DFT results

GGA-PBEsol gives Al-doped polar orthorhombic HfO₂ (Pca2₁) with Al on 6.25% of cation sites and charge-compensating vacancies on 1.56% of O sites ((111) film, biaxial strain ε = 0%, one quasi-random cation arrangement in a Hf₃₀Al₂O₆₃ cell) (remark: not checked against measurements) a mean static permittivity (at fixed strain) of 24.2, a static permittivity normal to the film (at fixed strain) of 26.0, a mean optical permittivity of 5.03, a static permittivity along the long axis a (at fixed strain) of 20.4, a static permittivity along b (at fixed strain) of 24.7 and a static permittivity along the polar axis c (at fixed strain) of 27.6.